## Ti5W3CN3 (Imm2), at 4 GPa
r²SCAN results
lattice parameter a: 6.047 angstrom
cell length b: 6.958 angstrom
lattice constant c: 6.973 angstrom
density: 9.564 g cm⁻³
nearest-neighbor distance averaged over all atoms: 2.023 angstrom
shortest N nearest-neighbour distance: 1.993 angstrom

## InZr$_2$N (R3m, rhombohedral)
PET-OMAD-S (machine-learned potential) results
remark: without LO-TO splitting
highest optical phonon frequency at Γ: 511 cm^-1

## ordered Sc$_3$Sn$_{0.5}$Ge$_{0.5}$Se$_2$ (C2/m, monoclinic)
r²SCAN results
ΔH$_f$: -1.50 eV atom⁻¹

## Sn$_2$Nb (Fddd, orthorhombic), pressurized to 1 GPa
PBEsol results
N(E) within ~0.4 eV of E$_F$: 0.523 states/eV per atom

## MnAgK$_2$Br$_6$ (C2/m, monoclinic), spin-polarized, FM
PBEsol results
magnetization M: 0.40 μB per atom

## MoSiGe (P3$_2$12, trigonal), +1.5% biaxial strain in (11-20), no Poisson relaxation
PBEsol results
strain energy per atom: 9.453 meV per atom
average in-plane normal stress (+ tensile, − compressive): 7.071 GPa

## GaBAs$_2$ (P-4m2, tetragonal)
PBEsol+D3(BJ) results
ΔH$_f$: 0.04 eV atom⁻¹

## Ag$_2$Te$_2$Se (C2/m, monoclinic), biaxially strained by -3% in the (001) plane
r²SCAN results
lattice parameter a: 7.049 angstrom
cell length b: 4.030 angstrom
lattice constant c: 9.352 angstrom
density: 7.122 g cm⁻³
nearest-neighbor distance averaged over all atoms: 2.741 angstrom
shortest Te nearest-neighbour distance: 2.692 angstrom

## TaSn2S6 (R-3), on the lattice of VSn2S6
rVV10 results
N(E) within ~0.2 eV of E$_F$: 0.258 states/eV per atom

## AlScY$_2$O$_6$ (R-3, rhombohedral), [0001] axis strained uniaxially by -0.8%
LDA results
strain energy per atom: 0.559 meV per atom
stress along the uniaxial loading direction (positive for tension): -2.074 GPa

## Cu$_2$Mg$_2$Ba$_3$As$_4$ (P-3m1, trigonal), [11-20] axis strained uniaxially by -1%
HSE06 results
lattice parameter a: 4.419 angstrom
lattice constant c: 16.91 angstrom
density: 5.187 g cm⁻³
nearest-neighbor distance averaged over all atoms: 2.804 angstrom
shortest Mg nearest-neighbour distance: 2.666 angstrom
maximum distance from Mg to its first-shell neighbors: 2.714 angstrom

## NaAc2RuSe6 (Fm-3m)
PBEsol results
remark: not the ground state
magnetization M: 0.16 μB per atom

## FeNb$_4$Ta$_3$ (P4/mmm, tetragonal), spins antiparallel between neighbouring (001) planes
PBEsol results
remark: doubtful: differences from other cells or methods may come from unequal k-meshes, smearings or other settings
lattice parameter a: 3.211 angstrom
lattice constant c: 12.91 angstrom
density: 12.10 g cm⁻³
nearest-neighbor distance averaged over all atoms: 2.764 angstrom

## SrAlGeH (P3m1), +1% biaxial strain in the (10-10) plane
SevenNet-0 (machine-learned potential) results
lowest optical-branch frequency at the BZ center (negative for an imaginary mode): 80.42 cm^-1

## MgIrAgIn (P-43m)
r²SCAN results
N(E) within ~0.4 eV of E$_F$: 0.333 states/eV per atom
energy relative to the F-43m ordering: -7.914 meV per atom

## wurtz-stannite GaCd$_2$AgS$_4$, [001] axis strained uniaxially by -2.4%
r²SCAN results
calculated minimum direct energy gap: 1.636 eV
experimental value: unstrained GaCd2AgS4 (orthorhombic, Pmn21): optical gap 2.15 eV (300 K)